First-principles data

r²SCAN gives substitutional Al on the Si site at a perfect 60° dislocation in Si [#227] (Burgers vector 1/2⟨110⟩, line along ⟨110⟩, glide plane (111), core structure: glide set, with a 5/7 ring and its core atoms paired along the line, one defect per 15.4 Å of line) a nearest-neighbor distance of Al at the dislocation core, charge state -1 of 2.44 Å, a net atomic charge of Al at the dislocation core from Löwdin population analysis, charge state -1 of 0.05 e, a distance from the dislocation core center to the most stable site, q = -1 of 3.7 Å and an excess Voronoi volume, in the undecorated dislocation core, of the lowest-energy site for defect charge -1 of 13.2 %.